We ran rev-vdW-DF2//r²SCAN+rVV10 on the reaction O-H* + O-Zr(NMe2)3* → (O)2Zr(NMe2)2* + HNMe2 (later ligand exchange; following O-H* + Zr(NMe2)4 → O-Zr(NMe2)3* + HNMe2; the grafted Zr is bonded to one O of the surface) on amorphous SiO2 with 4.1 OH per nm² (1.45 nm² cell) (remark: r2SCAN+rVV10 missed its lab check on barriers; may be largely strain; one patch of a glass that a learned potential made; other bonds change too) and found that its reverse barrier (from the adsorbed products) is 1.78 eV and its overall barrier (largest rise from any state to a later one, desorption included) is 0.73 eV. When the reaction Ge2H6(g) → Ge2H5* + H* (dissociative adsorption) at two bonded surface atoms (bare Si and bare Si) on otherwise H-passivated Si(110) surface (1.25 nm² cell) is calculated with HSE06-D3(BJ)//r²SCAN+rVV10 with a CCSD(T) cluster correction (remark: r2SCAN+rVV10 missed its lab check on barriers; other bonds change too; the product isn't quite the equation's), the reverse barrier is 1.45 eV.